First-principles data

We ran HSE06-D3(BJ)//r2SCAN+rVV10 on the reaction O-H* + O-SiMe(OMe)2* → (O)2SiMe(OMe)* + MeOH (later ligand exchange; following O-H* + SiMe(OMe)3 → O-SiMe(OMe)2* + MeOH; the grafted Si is bonded to one O of the surface) on a-SiO2 at a surface coverage of 4.1 OH/nm² (1.45 nm² cell) (remark: one patch of a glass that a learned potential made) and found that its calculated HOMO–LUMO gap of the thin slab before reaction (including surface states) is 7.37 eV, its highest occupied level of the slab relative to the vacuum level before the reaction is -8.46 eV, its pre-reaction slab LUMO (vs. vacuum) is -1.10 eV, its calculated thin-slab Eg at the TS including surface states is 6.76 eV, its calculated E_gap (thin slab, incl. surface states, after reaction, any gas product removed) is 7.39 eV and its slab HOMO energy vs. vacuum after reaction (any gas-phase product removed) is -8.63 eV.

We ran r2SCAN+rVV10 on the etch step (*Ge)2(*GeH)Ge(OH) + H2O(g) → (*Ge)(*GeH)Ge(OH)2 + *GeH (H2O breaking the Ge-Ge back bond) on Ge(100)-2×1 with each dimer capped by one OH and one H and all OH aligned along one side of the row (at the Ge that starts bonded to O at 1.80, Ge at 2.44, Ge at 2.45 and Ge at 2.52 Å, whose 2.45 Å bond breaks, 1.28 nm² cell) (remark: its k-points omit Γ, so the gap may be too wide) and found that its calculated HOMO–LUMO gap of the thin slab before the step, including surface states is 1.40 eV, its calculated Eg of the thin slab at the TS, surface states included is 1.27 eV and its calculated bandgap of the thin slab with surface states in the adsorbed-product configuration is 1.40 eV.